First-principles data

Crystal, Symmetry, System, Method, Remark, Result
Pt2 S1 Te3, -, "neutral platinum vacancy (VPt) (next to 1 S and 5 Te) in a sheet, 36-atom cell", vdW-DF3-opt1, "doubtful: the cell, or its vacuum, may be too small for this result", computed widest gap near the Fermi level 0.739 eV; computed gap between filled and empty levels 0.739 eV
Au1 Sb4 Sn5, I4/mmm, -, PET-OMAD-S (machine-learned potential), -, volume 27 Å³/atom